## fcc Cu Σ17(410)[001] STGB with a solute In atom, A = 0.79 nm² per solute
PBEsol results
remark: the same calculation in r2SCAN missed its lab check
energy change on moving the solute from a substitutional site in bulk Cu to the most stable segregation site: -1.16 eV

## S segregant at the coincidence interface between Cu(111) and β-Si3N4(0001), preferred interstitial site, one solute in every 0.50 nm², 9:1 surface cells coincident, 0° twist, Si3N4 lattice strained by -0.3% and -0.3%
r²SCAN results
remark: not checked against measurements; an idealized interface, with no sites tried inside the Si3N4
segregation energy relative to a substitutional site in bulk Cu (negative = favorable segregation): -0.69 eV

## Ru at the Cu/TiN coincidence phase boundary with (111) planes facing each other and Ti-terminated TiN, areal solute density 1/0.66 nm⁻², commensurate 4:3 surface cells, θ = 30°, ε(TiN) = -2.4%, -2.4%
r²SCAN results
remark: not checked against measurements; an idealized interface, with no sites tried inside the TiN
energy change on moving the solute from a substitutional site in bulk Cu to the most stable segregation site: -1.01 eV

## Zn at the Cu(111)/Ta2N(0001) coincidence interface (trigonal Ta2N, Ta-terminated), solute on an Cu site, 1.0 Å from the interface, 0.72 nm²/solute, 13:9 matched surface cells, rotated 13.9°, Ta2N strained by -1.2%/-1.2%
r²SCAN results
remark: not checked against measurements; an idealized interface, with no sites tried inside the Ta2N
segregation energy relative to a substitutional site in bulk Cu (negative = favorable segregation): 0.01 eV

## Zr at the coincidence interface of Cu(111) with Ta-terminated WC-type TaN(0001), one solute atom per 0.66 nm², matched at 4:3 surface cells, rotated by 30°, TaN strained by -0.6% and -0.6%
PBEsol results
remark: not checked against measurements; an idealized interface, with no sites tried inside the TaN
energy change on moving the solute from a substitutional site in bulk Cu to the most stable segregation site: -0.19 eV